Calculated properties

Calculations on Ge2ZrSnO6 (R3m, No. 160) with B3LYP yield a computed direct gap E_g,dir of 4.461 eV. With MACE-MPA-0 (machine-learned potential), we obtain for AlBN2 (P-6m2, No. 187) (remark: doubtful: it includes the strain energy of another functional's geometry) a ΔE_f of -0.4 eV per atom.